Calculated properties

HgC4N2H4Br2 [C2/m] by r2SCAN+rVV10 => electron affinity of the monolayer 4.00 eV, monolayer thickness t (top to bottom atomic plane) 4.12 Å, repeat distance per layer in the bulk 6.11 Å, shortest interlayer contact distance d_min 2.74 Å
C18H18Bi2Br6S4 [P-1] by r2SCAN+rVV10 => electron affinity of the monolayer 3.25 eV, monolayer thickness t (top to bottom atomic plane) 6.41 Å, repeat distance per layer in the bulk 7.14 Å, shortest interlayer contact distance d_min 2.13 Å
VS2 [P6_3/mmc] by r2SCAN+rVV10 => electron affinity of the monolayer 5.82 eV, single-layer total magnetization 1 μB per formula unit, monolayer thickness t (top to bottom atomic plane) 2.96 Å, single-layer strain on separation from the parent crystal 0.0 %, repeat distance per layer in the bulk 6.10 Å, shortest interlayer contact distance d_min 3.63 Å
CdI2 [P3m1] by r2SCAN+rVV10 => electron affinity of the monolayer 3.72 eV, monolayer thickness t (top to bottom atomic plane) 3.44 Å, single-layer strain on separation from the parent crystal 0.0 %, repeat distance per layer in the bulk 6.89 Å, shortest interlayer contact distance d_min 4.24 Å
MgMoTeO6 [P2_12_12] by r2SCAN+rVV10 => electron affinity of the monolayer 4.75 eV, monolayer thickness t (top to bottom atomic plane) 7.55 Å, repeat distance per layer in the bulk 8.82 Å, shortest interlayer contact distance d_min 2.83 Å
Ni2PdSe6 [C2/m] by r2SCAN+rVV10 => electron affinity of the monolayer 4.97 eV, monolayer thickness t (top to bottom atomic plane) 2.67 Å, repeat distance per layer in the bulk 4.95 Å, shortest interlayer contact distance d_min 3.08 Å
Pd2TeSe6 [P-31m] by r2SCAN+rVV10 => electron affinity of the monolayer 4.92 eV, monolayer thickness t (top to bottom atomic plane) 2.97 Å, single-layer strain on separation from the parent crystal -4.0 %, repeat distance per layer in the bulk 5.03 Å, shortest interlayer contact distance d_min 2.89 Å
Te3SeO8 [P-1] by r2SCAN+rVV10 => electron affinity of the monolayer 3.06 eV, monolayer thickness t (top to bottom atomic plane) 9.58 Å, repeat distance per layer in the bulk 11.17 Å, shortest interlayer contact distance d_min 3.06 Å
ZnPtCl6 [C2] by r2SCAN+rVV10 => electron affinity of the monolayer 5.32 eV, monolayer thickness t (top to bottom atomic plane) 2.69 Å, repeat distance per layer in the bulk 5.73 Å, shortest interlayer contact distance d_min 3.60 Å
PbI2 [P6_3mc] by r2SCAN+rVV10 => electron affinity of the monolayer 3.67 eV, monolayer thickness t (top to bottom atomic plane) 3.77 Å, single-layer strain on separation from the parent crystal 0.0 %, repeat distance per layer in the bulk 7.07 Å, shortest interlayer contact distance d_min 4.23 Å
SiTe [C2] by r2SCAN+rVV10 => electron affinity of the monolayer 3.65 eV, monolayer thickness t (top to bottom atomic plane) 4.00 Å, repeat distance per layer in the bulk 7.06 Å, shortest interlayer contact distance d_min 3.94 Å
LiAuI4 [P21/c] by r2SCAN+rVV10 => electron affinity of the monolayer 5.33 eV, monolayer thickness t (top to bottom atomic plane) 3.58 Å, repeat distance per layer in the bulk 6.49 Å, shortest interlayer contact distance d_min 3.81 Å